We ran DFT-r2SCAN on Ta2NbCN2 (space group P-6m2, no. 187) and found that its volume is 11.1 Å³ per atom.
When ordered MgS0.5Se0.5 (space group P3m1, no. 156) is calculated with PET-OMAD-S (machine-learned potential), the volume is 24.3 Å³ per atom.